At the r2SCAN level, the titanium tantalum nitride Ti5TaN6 (C2/m) shows an average Bader volume of Ti of 7.8 Å^3, an average Bader volume of Ta of 10.4 Å^3 and an average Bader volume of N of 11.2 Å^3. According to r2SCAN, the strontium fluoride SrF (Fddd) has an average Bader volume of Sr of 29.3 Å^3 and an average Bader volume of F of 16.9 Å^3. At the r2SCAN level, the Ba-Pt compound Ba4Pt3 (I-43d) shows an average Bader volume of Ba of 27.7 Å^3 and an average Bader volume of Pt of 38.4 Å^3. At the r2SCAN level, the lanthanum copper oxide La6Cu6O17 (C2/m) shows an average Bader volume of La of 18.1 Å^3, an average Bader volume of Cu of 11.4 Å^3 and an average Bader volume of O of 13.6 Å^3. At the r2SCAN level, the La-Pt-Cu compound La2PtCu3 (Fmmm) shows an average Bader volume of La of 22.0 Å^3, an average Bader volume of Pt of 27.1 Å^3 and an average Bader volume of Cu of 18.5 Å^3. According to r2SCAN, LiAg(NO3)2 (C2/c) has an average Bader volume of Li of 3.7 Å^3, an average Bader volume of Ag of 18.3 Å^3, an average Bader volume of N of 5.7 Å^3 and an average Bader volume of O of 13.8 Å^3. At the r2SCAN level, the tantalum ruthenium boride Ta2RuB2 (P4/mnc) shows an average Bader volume of Ta of 11.9 Å^3, an average Bader volume of Ru of 15.5 Å^3 and an average Bader volume of B of 9.7 Å^3. According to r2SCAN, ordered Cd0.2Zn0.8Se (R3m) has an average Bader volume of Cd of 21.1 Å^3, an average Bader volume of Zn of 14.9 Å^3 and an average Bader volume of Se of 31.6 Å^3. At the r2SCAN+rVV10 level, C6H6ClN3 (P21/c) shows an average Bader volume of C of 9.5 Å^3, an average Bader volume of H of 4.1 Å^3, an average Bader volume of N of 17.2 Å^3 and an average Bader volume of Cl of 34.4 Å^3. According to r2SCAN+rVV10, C12H8N4Nd2O14 (C2/c) has an average Bader volume of Nd of 16.0 Å^3, an average Bader volume of C of 7.2 Å^3, an average Bader volume of O of 16.4 Å^3, an average Bader volume of N of 14.6 Å^3 and an average Bader volume of H of 3.0 Å^3. At the r2SCAN+rVV10 level, Rb2PtI4Cl2 (C2/m) shows an average Bader volume of Rb of 28.4 Å^3, an average Bader volume of Pt of 17.1 Å^3, an average Bader volume of I of 44.4 Å^3 and an average Bader volume of Cl of 30.9 Å^3. At the r2SCAN+U level, Tl3Cu2PdF9 (C2) shows an average Bader volume of Tl of 25.0 Å^3, an average Bader volume of Cu of 8.9 Å^3, an average Bader volume of Pd of 14.0 Å^3 and an average Bader volume of F of 12.6 Å^3. At the r2SCAN level, the Ca-Pt-Ag-Al compound CaPtAgAl5 (Imm2) shows an average Bader volume of Ca of 14.5 Å^3, an average Bader volume of Pt of 38.9 Å^3, an average Bader volume of Ag of 31.8 Å^3 and an average Bader volume of Al of 12.7 Å^3. According to r2SCAN, the yttrium silver tin sulfide YAgSnS3 (Pnma) has an average Bader volume of Ag of 20.8 Å^3, an average Bader volume of Y of 15.4 Å^3, an average Bader volume of Sn of 23.8 Å^3 and an average Bader volume of S of 27.1 Å^3. According to r2SCAN, the yttrium palladium carbide Y4PdC2 (Cmcm) has an average Bader volume of Y of 16.7 Å^3, an average Bader volume of Pd of 33.5 Å^3 and an average Bader volume of C of 21.3 Å^3. At the r2SCAN level, Sc4AuSbO (Cmcm) shows an average Bader volume of Sc of 11.8 Å^3, an average Bader volume of Au of 37.7 Å^3, an average Bader volume of Sb of 38.2 Å^3 and an average Bader volume of O of 12.2 Å^3. At the r2SCAN level, Li3Al3(PO4)3(OH)2F (P1) shows an average Bader volume of Li of 3.1 Å^3, an average Bader volume of Al of 3.2 Å^3, an average Bader volume of H of 1.7 Å^3, an average Bader volume of P of 2.7 Å^3, an average Bader volume of O of 14.1 Å^3 and an average Bader volume of F of 12.5 Å^3. According to r2SCAN+rVV10, Tl4TeS (C2/c) has an average Bader volume of Tl of 30.2 Å^3, an average Bader volume of Te of 39.6 Å^3 and an average Bader volume of S of 26.1 Å^3. According to r2SCAN, the yttrium bismuth tin oxide YBiSn2O7 (Imma) has an average Bader volume of Y of 12.7 Å^3, an average Bader volume of Bi of 17.2 Å^3, an average Bader volume of Sn of 10.0 Å^3 and an average Bader volume of O of 13.6 Å^3. At the r2SCAN level, the Ti-Co-Pt compound Ti2Co2Pt (Cmcm) shows an average Bader volume of Ti of 9.5 Å^3, an average Bader volume of Co of 13.6 Å^3 and an average Bader volume of Pt of 21.8 Å^3. According to r2SCAN, Ca3Rh2Ge4 (C2/m) has an average Bader volume of Ca of 14.0 Å^3, an average Bader volume of Rh of 22.4 Å^3 and an average Bader volume of Ge of 24.7 Å^3. According to r2SCAN, RbCaGaF6 (Imma) has an average Bader volume of Rb of 26.9 Å^3, an average Bader volume of Ca of 12.0 Å^3, an average Bader volume of Ga of 6.4 Å^3 and an average Bader volume of F of 15.5 Å^3. According to r2SCAN+U, Np2O4F (C2/m) has an average Bader volume of Np of 15.1 Å^3, an average Bader volume of O of 12.5 Å^3 and an average Bader volume of F of 14.8 Å^3. According to r2SCAN, InPO4 (Pnma) has an average Bader volume of In of 11.7 Å^3, an average Bader volume of P of 2.8 Å^3 and an average Bader volume of O of 14.9 Å^3.